Simulation summary

Ca2CoI6 (P-31m) (at 1 GPa) was studied in r2SCAN+rVV10, where its largest atomic spin magnetic moment equals 2.533 Bohr magnetons.